Computed values

Ti8BiO7 in Cmmm, +2.4% biaxial strain in the (001) plane | DFT-PBE | magnetization M: 0.05 μB/atom
BiAsN2F2 in C2/c, shear strain of +1.5% between the [001] and [010] directions | PBE+D3 | theoretical direct gap Eg,dir: 2.209 eV
CaSnBi2 in P4/mmm | LAK (remark: doubtful) | ⟨vF⟩: 8.735 10⁵ m/s
Mn2HgSn in Pmmm | MACE-MPA-0 (machine-learned potential) | average volume per atom: 18.3 A^3/atom
Al10CuPt4 in I4/mmm, +2.4% axial strain along [110] at fixed cross-section | DFT-PBE | mean NN distance: 2.577 Å | shortest Pt–neighbor distance in the first coordination shell: 2.582 Å | distance from platinum to the furthest atom in its first coordination sphere: 2.595 Å
CdBi2O4 in I4/mmm, 4 GPa | DFT-PBEsol | theoretical band gap Eg: 0.00 eV
ordered Sr0.5Ca0.5TiO3 in P4/mmm | SevenNet-0 (machine-learned potential) | average volume per atom: 12.0 A^3/atom
Ga2TeSe in P3m1 | PET-OMAD-S+D3(BJ) (machine-learned potential) | polycrystalline shear modulus in the Voigt-Reuss-Hill approximation: 21.80 GPa | modulus of elasticity (Hill average): 54.34 GPa | single-crystal elastic constant C11: 86.05 GPa | single-crystal elastic constant C12: 26.69 GPa | single-crystal elastic constant C13: 15.97 GPa | single-crystal elastic constant C33: 48.32 GPa
ordered Sn0.5Ge0.25Si0.25O2 in P2/m, biaxial ε∥ = +1.5%, (001) plane | DFT-PBE | orientationally averaged effective hole mass (harmonic average): 1.685 m_e | ΔE vs. the undeformed cell: 4.690 meV per atom | avg. in-plane stress (+ = tension): 4.683 GPa
PbSnO3 in Amm2, biaxial ε∥ = -2.4%, (001) plane | DFT (LDA) | lattice parameter a: 3.928 Å | cell parameter along the b axis: 5.582 Å | unit-cell parameter c: 5.881 Å | density ρ: 9.631 g/cm³ | mean NN distance: 2.067 Å | shortest O–neighbor distance in the first coordination shell: 1.981 Å [lab value: unstrained PbSnO3 (phase not stated): density = 8.1 g/cm³]
ScB3N4 in P-6m2 | DFT (LDA) | average volume per atom: 10.0 A^3/atom
VSi4C5 in Imm2, fixed NbSi4C5 cell | DFT (r2SCAN) | electronic density of states near the Fermi level (within about 0.2 eV): 0.206 states/eV per atom | near-EF spin polarization: 99.88 % | largest local spin magnetic moment μ_spin: 0.794 Bohr magnetons
Bi4Se3Te3 in C2/m | rev-vdW-DF2 | E_form: -0.29 eV per atom
Hg2PF in R3m | PET-MAD-S 1.6 (machine-learned potential) | average volume per atom: 23.4 A^3/atom
ordered HfSe1.75Te0.25 in Cm | hybrid DFT (HSE06) | theoretical band gap Eg: 0.62 eV
Cd3SeTe2 in P3m1, at 4.5 GPa | bond-order (force field) | frequency of the lowest Γ-point optical mode (negative values denote imaginary frequencies): 35.48 cm-1